First-principles data

GGA-PBE predicts that MnFe2B2 (P4/mbm) has a magnetic moment per atom of 1.15 μB per atom.
r2SCAN+rVV10 gives Bi2AcO4I (#123) a magnetic moment per atom of 0.00 μB per atom.
r2SCAN+rVV10 gives ordered Ba2NI0.2Br0.8 (#166) a magnetic moment per atom of 0.00 μB per atom.
GGA-PBE predicts that beta-Ag2Te (#14) has a magnetic moment per atom of 0.00 μB per atom.
r²SCAN predicts that magnesium copper phosphide (MgCuP) (#216) has a magnetic moment per atom of 0.00 μB per atom.
r²SCAN predicts that IrSn2 intermetallic (#225) has a magnetic moment per atom of 0.00 μB per atom.
r2SCAN+rVV10 predicts that BaTa2Se4 (P-6m2) has a magnetic moment per atom of 0.00 μB per atom.
r²SCAN gives calcium beryllium silicide (Ca2BeSi2) (#63) a magnetic moment per atom of 0.00 μB per atom.
r2SCAN+U predicts that CaFe2O4-type NaV2O4 has a magnetic moment per atom of 0.43 μB per atom.
r²SCAN predicts that cobalt manganese selenide (CoMnSe2) (#122) has a magnetic moment per atom of 0.50 μB per atom.
r²SCAN predicts that Rh4Be5 intermetallic (#162) has a magnetic moment per atom of 0.00 μB per atom.
r²SCAN predicts that potassium chromium selenide (K2CrSe2) (#71) has a magnetic moment per atom of 0.00 μB per atom.
r²SCAN gives Cu3ZnO4(AsO4) (#160) a magnetic moment per atom of 0.00 μB per atom.
GGA-PBE gives Hg3AsS4Cl (#186) a magnetic moment per atom of 0.00 μB per atom.
r2SCAN+rVV10 gives barium yttrium indium sulfide (Ba2YInS5) (#36) a magnetic moment per atom of 0.00 μB per atom.
r²SCAN predicts that BiB3O6 (#146) has a magnetic moment per atom of 0.00 μB per atom.
r²SCAN predicts that Ba2Pd3Zn14 intermetallic (#160) has a magnetic moment per atom of 0.00 μB per atom.
HSE gives indium tantalum fluoride (InTaF6) (#225) a magnetic moment per atom of 0.00 μB per atom.
r2SCAN+U predicts that CrGeO4 (#109) has a magnetic moment per atom of 0.33 μB per atom.
r2SCAN+rVV10 predicts that Zr3I5Cl (#11) has a magnetic moment per atom of 0.00 μB per atom.
r²SCAN predicts that ThAsSe (#129) has a magnetic moment per atom of 0.00 μB per atom.
HSEsol predicts that Li3BaAlTe4 (I222) has a magnetic moment per atom of 0.00 μB per atom.
GGA-PBE predicts that CoP (Pnma) has a magnetic moment per atom of 0.00 μB per atom.
r2SCAN+rVV10 predicts that ordered GaSe0.25S0.75 (#156) has a magnetic moment per atom of 0.00 μB per atom.